DFT results

TaTiIr2 in #123 by MACE-MPA-0 (machine-learned potential) -> lowest optical phonon at the zone centre (negative if imaginary) 66.16 cm⁻¹
GeSSe in #10 by PBE+D3(BJ) -> lowest optical phonon at the zone centre (negative if imaginary) 79.53 cm⁻¹
Bi3Te2Se in #156 by GFN1-xTB (tight binding) -> lowest optical phonon at the zone centre (negative if imaginary) 13.28 cm⁻¹
CoPtB in #46 by PET-OMat-S (machine-learned potential) -> lowest optical phonon at the zone centre (negative if imaginary) 28.84 cm⁻¹
SiSn2GeO8 in #35 by SevenNet-0 (machine-learned potential) -> lowest optical phonon at the zone centre (negative if imaginary) 137.8 cm⁻¹
InGa3AlSb5 in #44 by MACE-MPA-0 (machine-learned potential) -> lowest optical phonon at the zone centre (negative if imaginary) 41.55 cm⁻¹
WMoCuAl5 in #123 by EAM (force field) -> lowest optical phonon at the zone centre (negative if imaginary) 81.26 cm⁻¹
LaAlH6 in #166, (0001) plane strained biaxially by +1% by DFT (LDA) -> lowest optical phonon at the zone centre (negative if imaginary) -195.8 cm⁻¹
NiSb2 in Pnnm by PET-MAD-S 1.6 (machine-learned potential) -> lowest optical phonon at the zone centre (negative if imaginary) 83.70 cm⁻¹
Mg2ZnO3 in P-3m1, +2% biaxial strain in the (0001) plane by revPBE+U+D4 -> lowest optical phonon at the zone centre (negative if imaginary) 110.5 cm⁻¹, mean electronic relative permittivity 3.444, long-wavelength refractive index (mean over directions) 1.856, birefringence (extraordinary less ordinary index) 0.011
TaVC2 in #123 by PET-OMat-S (machine-learned potential) -> lowest optical phonon at the zone centre (negative if imaginary) 200.0 cm⁻¹
aluminum phosphate in #82, (001) plane strained biaxially by -0.75% by DFT (LDA) -> lowest optical phonon at the zone centre (negative if imaginary) 140.2 cm⁻¹